First-principles data

Q: What does r²SCAN give for manganese incorporated on the niobium sublattice in N1 Nb1 in No. 187 (rich limits set by the pure elements or spontaneous vacancies, ignoring other compounds) (remark: not checked against measurements)?
A: The heat of solution of bulk manganese at the Nb-rich limit is 2.09 eV and the heat of solution of bulk manganese at the N-rich limit is -0.57 eV.

Q: What does PBEsol give for the band of the O-H stretch of OH bonded to Hf (the higher in wavenumber of 2 such; one mode per cell) at the reacting site before the step O-HfCl(OH)2* + H2O → O-Hf(OH)3* + HCl (earlier: HfCl4 binds at O-H and loses Cl as HCl, then H2O replaces the grafted group's Cl with OH, releasing HCl (twice)) on α-cristobalite SiO2(101) with a single-silanol density of 4.9 nm⁻² (1.6 nm² cell) (remark: not checked against measurements; rough, from few k-points)?
A: The IIR per cell (in-plane, x + y) is 160 km/mol.

Task: estimate the LAK on r²SCAN geometries result for an O atom (bonded to 1 Ga and 2 Zn; 3.64 Å from the defect) at an O vacancy holding two H (charge 0; as one H on metal and a hydroxyl; the missing O was bonded to 2 In and 1 Ga; nearest metals Ga at 1.9 Å, In at 2.3 Å, In at 2.5 Å, Zn at 3.2 Å and Zn at 3.8 Å) in amorphous In-Ga-Zn-O (In:Ga:Zn = 5:1:6) (remark: such values missed their lab check; a learned potential made the glass; it may ionize in a larger cell).
Answer: ¹⁷O quadrupole coupling C_Q (eQV_zz/h) 2.43 MHz

Task: estimate the HISS result for an O vacancy with added 2 H near the interface of SiO2 on Si0.75Ge0.25(110) strained to Si (0.3 Å into the amorphous SiO2 from interface 1) (remark: one site in one model; not checked against measurements).
Answer: total energy gain from adding 2 free H atoms, charge state 0 throughout 5.24 eV, Eb relative to 2 isolated H atoms (Eb > 0 if bound), EF at the valence band maximum of Si0.75Ge0.25 5.24 eV, binding energy relative to 2 atomic H (positive if bound), Fermi level at the center of the Si0.75Ge0.25 bandgap 5.24 eV and binding energy relative to 2 atomic H (positive if bound), EF = E_VBM + Eg of Si0.75Ge0.25 5.24 eV

Task: estimate the RPBE at r²SCAN's lattice result for selenium incorporated on the arsenic sublattice paired with hydrogen in an interstitial position in zinc blende GaAs in No. 216 (charge 0, C3v symmetry, local vibrational mode: the highest of 2, mainly a stretch of Ga-H).
Answer: harmonic vibrational frequency (64-site supercell, single k-point) 1607 cm⁻¹

Q: What does HSE06 on r²SCAN geometries give for an In atom (bonded to 5 O; to 4 O without the defect; 3.40 Å from the defect) at an O vacancy holding one H (charge +1; as H on metal; the missing O was bonded to 2 In, 1 Ga and 1 Zn; nearest metals Ga at 1.8 Å, Zn at 2.1 Å, In at 2.2 Å, In at 2.5 Å and In at 3.4 Å) in amorphous In-Ga-Zn oxide (In:Ga:Zn = 3:2:1) (remark: such values missed their lab check, which had only other elements; a learned potential made the glass; the sign means little, as η is near 1)?
A: The ¹¹⁵In quadrupolar coupling constant C_Q is 336 MHz.

Task: estimate the PBEsol result for the band of the Si-Si stretch of SiH3 bonded to Si (mixed with the motion of the slab's own bonds; 2 modes per cell) at the reacting site after the step Si2H6(g) → SiH3* + SiH3* (at two neighbouring top atoms (bare Si and bare Si)) on otherwise H-covered Si(111) (1.2 nm² cell) (remark: the product may have lower forms).
Answer: intensity-weighted harmonic frequency ΣI_iω_i/ΣI_i 445 cm⁻¹

Task: estimate the optB88-vdW//rev-vdW-DF2 result for atomic H adsorbed on Ru(10-15) precovered with 1.2 dmpd per nm² (1.69 nm² cell, dmpd: 2,4-dimethylpentadienyl) (remark: the same calculation in rev-vdW-DF2 missed its lab check on clean surfaces; the clean surface's cell may differ in width).
Answer: shift in adsorption energy vs. the clean surface (positive if weaker) 0.00 eV

Task: estimate the harmonic transition-state theory on RPBE//rev-vdW-DF2 result for the reaction Ni(iPr-amd)2* → Ni(iPr-amd)* + iPr-amd* on Al/Ni-terminated NiAl(110) precovered with 7.3 CH3 per nm² (1.64 nm² cell, iPr-amd: N,N'-diisopropylacetamidinate) (remark: the barrier may be too high, as the path starts above the reactants' lowest state; only an estimate, as no saddle converged; may be too fast, as any rise to the separated fragments isn't counted; the reactant is unbound in this method, so this means little).
Answer: log10 of the forward rate constant in s⁻¹ at 200 °C -27.4, log10 of the forward rate constant in s⁻¹ at 300 °C -20.6 and log10 of the forward rate constant in s⁻¹ at 400 °C -15.8

Task: estimate the rev-vdW-DF2 result for atomic H on the TiN(100) surface (1.4 H atoms/nm², most stable site) (remark: run without spin, though it may be magnetic).
Answer: maximum relaxation distance of any host atom 0.22 Å and host strain energy E_strain 0.40 eV

Task: estimate the LAK on r²SCAN geometries result for a Ga atom (bonded to 5 O; to 4 O without the defect; 3.65 Å from the defect) at interstitial H (charge -1; as H on metal; nearest metals Ga at 1.5 Å, Zn at 2.0 Å, Ga at 3.0 Å, Ga at 3.3 Å and Ga at 3.3 Å) in amorphous oxide of Ga and Zn in the atomic ratio 5:1 (remark: such values missed their lab check; a learned potential made the glass; usually not the lowest form at this charge; includes a lasting rearrangement of the glass).
Answer: nuclear quadrupole coupling constant C_Q of ⁷¹Ga 26.1 MHz

Task: estimate the PBEsol ΔSCF on r²SCAN geometries result for Al on Si's site next to Ti on Si's site in beta-Si3N4 in P63/m (charge -1, atom: Al with 4 N at 1.82 to 1.83 Å, part of the defect) (remark: such values missed their lab check, which had only other elements).
Answer: Al 2p core-level shift with respect to Al_Si in the -1 charge state 0.02 eV

Q: What does r²SCAN give for calcium incorporated on the tantalum sublattice in C1 Ta2 in No. 164?
A: The partial charge on calcium from Bader analysis is 1.18 e, the local magnetic moment on Ca is 0 Bohr magnetons, the relaxation volume is 6.6 Å³, the shortest calcium-carbon distance is 2.37 Å and the shortest calcium-tantalum distance is 2.99 Å.

Task: estimate the r²SCAN+rVV10 result for the reaction Cl* + H* → HCl (ligand's removal by adsorbed hydrogen; following HCl → Cl* + H*) on clean Cu(111) (0.88 nm² cell) (remark: not checked against measurements).
Answer: barrier height 1.57 eV, backward barrier from the adsorbed products 0.14 eV and max(Ej − Ei) over all states i and later states j of the reaction path, including the desorbed state 1.67 eV

Task: estimate the r²SCAN molecular dynamics result for the recoil ejection of O from the surface of O-modified W(110) (14.2 O nm⁻² added to the bare surface) (kick along the outward normal to the O atom, which has 3 O-W bonds to the surface and is outermost, 0.85 nm² cell at 0 K, one trajectory after a recoil of 7.217 eV).
Answer: potential energy gain after 6.04 fs 1.94 eV, potential energy gain after 13.99 fs 4.90 eV, potential energy gain after 26.02 fs 6.03 eV, potential energy gain after 43.04 fs 6.50 eV and potential energy gain after 64.04 fs 6.71 eV

Task: estimate the r²SCAN result for dissolved Mn in B2 Hf1 in No. 191 (rich limits set by the pure elements or spontaneous vacancies, ignoring other compounds) (remark: this method missed its lab check; may not be converged with the cell's size; this route is in doubt).
Answer: activation energy for Hf-vacancy-mediated diffusion at equilibrium under Hf-rich conditions, referenced to the most stable site 10.20 eV and activation energy for Hf-vacancy-mediated diffusion at equilibrium under B-rich conditions, referenced to the most stable site 6.99 eV

Q: What does HSE06 on r²SCAN geometries give for AlAs (F-43m) with S on 6.25% of the As sites (1.4×10²¹ cm⁻³) (periodic array of neutral dopants, at the undoped r2SCAN lattice, no spin-orbit coupling) (remark: not checked against measurements)?
A: The rms electron–defect scattering matrix element of the dopant multiplied by supercell volume Ω, for q = 1.11 Å⁻¹ at 0.00 eV from the conduction band edge is 41 eV Å³.

Task: estimate the r²SCAN result for an O atom (neighbours Ga at 1.80 Å (which has 4 O), Ga at 1.86 Å (5 O), In at 2.33 Å (6 O); 2.6 Å from the defect) at an O vacancy (charge 0; the missing O was bonded to 3 Ga; nearest metals Ga at 1.6 Å, Ga at 2.0 Å, Ga at 2.1 Å, In at 3.3 Å and Ga at 3.4 Å) in amorphous In-Ga oxide (In:Ga = 1:2) (remark: not checked against measurements; a learned potential made the glass; includes a lasting rearrangement of the glass; with the core hole its sign may differ).
Answer: O 1s binding energy shift in the initial-state approximation, relative to the O mean in the pristine film -0.33 eV and change in the atom's initial-state O 1s binding energy on introducing the defect 0.53 eV

Task: estimate the LAK ΔSCF on r²SCAN geometries result for an O atom (neighbours Zn at 1.89 Å (which has 4 O), Zn at 1.96 Å (4 O), Zn at 2.00 Å (5 O), Zn at 2.18 Å (5 O)) in amorphous oxide of In and Zn in the atomic ratio 1:5 (defect-free, quenched sample 4) (remark: not checked against measurements; a learned potential made the glass).
Answer: ΔBE(O 1s) relative to the O mean in the defect-free film -0.20 eV

Q: What does HSE06 ΔSCF on r²SCAN+rVV10 geometries give for a surface Zr atom (bonded to 6 O, and to N of the adsorbate; 1.3 Å below the adsorbate-free surface's top heavy atom) beside the adsorbed product of the step O-H* + O-Zr(NMe2)3* → (O)2Zr(NMe2)2* + HNMe2 (earlier: Zr(NMe2)4 binds at O-H and loses NMe2 as HNMe2) on surface-hydroxylated m-ZrO2(-111) (4.5 OH_br/nm²) (coverage 0.75 per nm²) (remark: its lab check passed, but had no case like this; the product may have lower forms; less sure for a transition metal in a compound)?
A: The Zr 3d5/2 core-level shift with respect to the substrate line is -0.12 eV.

Task: estimate the r²SCAN+rVV10 result for perovskite-phase GdScO3 ((110) film at -2% biaxial strain, space group Pnma) (remark: not checked against measurements).
Answer: effective coordination number of Sc 6, greatest distance of any Sc atom from its ideal site 0.00 Å and greatest distance of any O atom from its ideal site 0.75 Å

Task: estimate the HSE06 ΔSCF on r²SCAN+rVV10 geometries result for a C atom (bonded to 3 H and N; one of 8 alike) of intact adsorbed Hf(NMe2)4 on surface-hydroxylated m-HfO2(001) (7.6 OH_br/nm²) (coverage 0.95 per nm²) (remark: not checked against measurements; at best metastable, as a reacted form is lower).
Answer: core-level C 1s binding-energy shift relative to C bonded to 3 H and N in gaseous Hf(NMe2)4, a mean over 8 such atoms -0.53 eV

Task: estimate the r²SCAN result for cadmium incorporated on the gallium sublattice paired with fluorine incorporated on the nitrogen sublattice in wurtzite GaN (in its lowest form at each charge) (remark: not checked against measurements).
Answer: lowest eigenvalue of the elastic dipole tensor in charge state -1, with the Fermi level at the VBM (positive for lattice expansion) 8.3 eV, intermediate principal value of the elastic dipole tensor (positive = expansive) for charge state -1, Fermi level at the VBM 11.7 eV and largest principal elastic dipole component, q = -1, Fermi level referenced to and set at the VBM (positive sign for lattice dilation) 23.8 eV

Task: estimate the LAK on r²SCAN geometries result for an O atom (bonded to 2 Ga and 1 Zn; 3.51 Å from the defect) at interstitial H (charge -1; as a hydroxyl; nearest metals Ga at 2.5 Å, Ga at 2.5 Å, Ga at 2.6 Å, Ga at 3.0 Å and Ga at 3.1 Å) in amorphous oxide of Ga and Zn in the atomic ratio 2:1 (remark: such values missed their lab check; a learned potential made the glass; metals trap two of the electrons; includes a lasting rearrangement of the glass).
Answer: ¹⁷O quadrupole coupling C_Q (eQV_zz/h) 5.62 MHz

Task: estimate the HSE06 on r²SCAN+rVV10 geometries result for Pca2₁ ZrO2 with 6.25% La on cation sites, compensated by vacancies on 1.56% of O sites ((111) film at 0% biaxial strain, one quasi-random Zr30La2O63 cell, lowest unconstrained path found for polarization reversal in 32 formula units).
Answer: calculated E_gap (at the transition state) 5.2 eV

Q: What does RPBE on r²SCAN geometries give for a recoiling Si atom in N2 O1 Si2 (sinoite structure, axes c < b < a, bonded to 3 N and 1 O, 200-atom cell at 0 K, kicked along [-0.25 0.69 1], 46° from pointing at a bonded neighbour, on a line that passes 0.5 Å from the O atom 3.3 Å ahead, one trajectory after a recoil of 46.9 eV) (remark: not checked against measurements)?
A: The trajectory's peak potential energy above that of the defect-free crystal is 33.36 eV.

Q: What does DD-RSH-CAM give for antimony incorporated on the cadmium sublattice in Cd1 Mg3 Te4 in No. 215 (an ordered alloy) (remark: a charge may not be stable)?
A: The highest stable charge state is 3 e and the lowest stable charge state q is -2 e.

Q: What does RPBE//rev-vdW-DF2 give for SiH2CH3/Cl-covered δ-Ni2Si(100) (b < a < c, Ni-terminated, 5.7 Cl/nm²) (1.05 nm² cell) (remark: the same calculation in rev-vdW-DF2 missed its lab check on clean surfaces; the layer rearranges into a higher form than its reference, and a lower one may exist)?
A: The energy of formation from CH4(g), SiH4(g) and H2(g) is -0.11 eV and the shift in adsorption energy vs. the clean surface (positive if weaker) is 0.82 eV.

Q: What does TASK on r²SCAN geometries give for 4H-SiC (space group P6₃mc) in which Cd replaces 6.25% of the Si atoms (3.0×10²¹ cm⁻³) (periodic array of neutral dopants, site beside 4 C (hexagonal), at the undoped r2SCAN lattice, site symmetry 3m, no spin-orbit coupling) (remark: not checked against measurements; another form is close in energy, and other methods may prefer it; one dopant per cell can't show mixed charge states)?
A: The host-band free-carrier density normalised to the dopant density is 0.00.

Task: estimate the r²SCAN+rVV10 result for the reaction Si-Si + H2 → Si-H + H-Si of one molecule with one Si-Si bond in silicon-rich amorphous SiN:H containing 13 at.% hydrogen (modeled as Si52N56H16) (at one 2.43 Å bond picked as typical, with the attacked Si bonded to 1 H, 2 N and 1 Si, and the leaving Si to 3 N and 1 Si at angles of 91°, 98° and 145° to the bond) (remark: the glass is a bond-switching model; other bonds change too).
Answer: zero-point energy correction to the transition-state energy relative to the free gas and the empty glass 0.10 eV

Task: estimate the r²SCAN result for the fcc Al Σ11 (113)[1-10] symmetric tilt GB with Cu at the boundary (substituting for Al, 2.52 solute atoms per nm²).
Answer: minimum Cu-Al internuclear distance 2.62 Å and additional expansion perpendicular to the boundary plane vs. the clean boundary -0.04 Å

Task: estimate the LAK on r²SCAN geometries result for an O atom (bonded to 3 In; 3.25 Å from the defect) at interstitial H (charge -1; as H on metal; nearest metals In at 1.8 Å, In at 2.6 Å, In at 2.9 Å, In at 3.0 Å and In at 3.1 Å) in amorphous In-Ga-Zn-O (In:Ga:Zn = 10:1:1) (remark: such values missed their lab check; a learned potential made the glass; the structure isn't a minimum in HSE06; usually not the lowest form at this charge).
Answer: ¹⁷O quadrupole coupling C_Q (eQV_zz/h) 3.00 MHz